Computed values

We ran MACE-MPA-0 (machine-learned potential) on monoclinic SiGe3O8 in C2 and found that its Hill shear modulus is 27.43 GPa, its VRH Young's modulus is 54.63 GPa and its excess enthalpy over a mechanical mixture of P41212 SiO2 and P41212 GeO2 is 5.099 meV atom⁻¹.
When a bismuth atom occupying a tellurium lattice site (Bi_{Te}) in NiAs-type magnesium telluride in P6_3/mmc (1 out of 24) is calculated with DFT-r2SCAN, the substitution energy is 2.6 eV.